Simulation summary

| formula | symmetry | system | method | remark | defect formation energy [eV] |
|---|---|---|---|---|---|
| La₅Si₃O | #69 | neutral lanthanum vacancy (VLa) (14-fold site), 36-atom cell, from the pure elements | PBEsol | - | 1.1 |
| Ni₄Cu₃Al | #25 | neutral nickel-on-copper antisite defect (NiCu) (site 2 of 3), 32-atom cell, from the pure elements | HSE06 | doubtful: it includes the strain energy of another functional's geometry | -0.2 |
| SrMoNiP2 | I-4m2 | neutral C interstitial, 25-atom cell, from the pure elements | r2SCAN+rVV10+SOC | doubtful: it includes the strain energy of another functional's geometry | 1.0 |
| In₆AlSb₇ | #44 | neutral indium vacancy (VIn) (site 2 of 3), 28-atom cell, from the pure elements | TM | doubtful: it includes the strain energy of another functional's geometry | 2.4 |